Calculated properties

DFT (PBEsol) gives Mo9PtRuCu in P4mm, no. 99 a D_calc of 11.46 g/cm3, a mean nearest-neighbor separation of 2.732 Å, an a of 3.912 Å, a unit cell dimension c of 11.58 Å and a mean distance d_avg of the 12 nearest atoms from the Ru site of 2.755 Å.
DFT (r2SCAN) predicts that GaAlSbAs in R3m has a D_calc of 4.710 g/cm3, a mean nearest-neighbor separation of 2.513 Å, an a of 4.177 Å, a unit cell dimension c of 20.54 Å and a mean distance d_avg of the 4 nearest atoms from the Sb site of 2.618 Å.
rev-vdW-DF2 predicts that 1T-CrS2 (remark: doubtful: the cells may be in different spin or electronic states, so their differences needn't come from the stated change) has a D_calc of 3.837 g/cm3, a mean nearest-neighbor separation of 2.339 Å, an a of 3.308 Å and a closest interatomic contact involving chromium of 2.339 Å.
Experimentally, SrPd2 (Fd-3m) has a density of 8.474 g/cm³ (Cu2Mg type (C15)) and a = 7.81 Å (MgCu2 type). DFT (PBEsol) predicts that C15 SrPd2 has a D_calc of 8.472 g/cm3, a mean nearest-neighbor separation of 2.909 Å, an a of 7.781 Å and a mean distance d_avg of the 16 nearest atoms from the Sr site of 3.262 Å.
DFT (PBE) predicts that TaVSe5 in C2/m, no. 12 has a D_calc of 4.594 g/cm3, a mean nearest-neighbor separation of 2.378 Å, an a of 9.853 Å, a b lattice parameter of 8.415 Å, a unit cell dimension c of 10.99 Å and a lattice parameter β (conventional cell) of 96.17 degrees.
DFT (PBEsol) gives ZrSi5Ge6 in C2 a D_calc of 4.104 g/cm3, a mean nearest-neighbor separation of 2.418 Å, an a of 12.66 Å, a b lattice parameter of 5.701 Å, a unit cell dimension c of 7.872 Å and a lattice parameter β (conventional cell) of 108.1 degrees.
DFT (PBEsol) predicts that Sr2ZrHfO6 in P4/mcc, no. 124 has a D_calc of 6.592 g/cm3, a mean nearest-neighbor separation of 2.180 Å, an a of 5.730 Å and a unit cell dimension c of 8.301 Å.
When unstrained NbCr2 (Fd-3m) is measured, the density is 7.76 g/cm³. DFT (PBE) gives C15 NbCr2 in Fd-3m, no. 227 (under biaxial strain of +1% in the (001) plane) a D_calc of 7.770 g/cm3, a mean nearest-neighbor separation of 2.584 Å, a shortest bond length from Cr to its first coordination sphere of 2.450 Å, a distance from chromium to the furthest atom in its first coordination sphere of 2.478 Å and an out-of-plane strain ε⊥ for the (001) orientation of -1.300 %.
DFT (PBEsol) predicts that In4C3N in Pm-3m, no. 221 has a D_calc of 7.952 g/cm3, a mean nearest-neighbor separation of 2.369 Å, an a of 4.738 Å and a mean distance d_avg of the 6 nearest atoms from the In site of 2.369 Å.
PBE+D3(BJ) predicts that W3TaSe5Te3 in Pm, no. 6 has a D_calc of 9.615 g/cm3, a mean nearest-neighbor separation of 2.593 Å, an a of 5.886 Å, a b lattice parameter of 3.398 Å, a unit cell dimension c of 13.04 Å and a lattice parameter β (conventional cell) of 90.12 degrees.
DFT (PBEsol) predicts that TaZrCN in R3m has a D_calc of 10.81 g/cm3, a mean nearest-neighbor separation of 2.224 Å, an a of 3.181 Å, a unit cell dimension c of 15.68 Å and a mean distance d_avg of the 6 nearest atoms from the Zr site of 2.293 Å.
DFT (PBEsol) gives BaCaSn2O6 in Amm2, no. 38 a D_calc of 6.227 g/cm3, a mean nearest-neighbor separation of 2.146 Å, an a of 8.137 Å, a b lattice parameter of 5.755 Å, a unit cell dimension c of 5.817 Å and a mean distance d_avg of the 6 nearest atoms from the Sn site of 2.045 Å.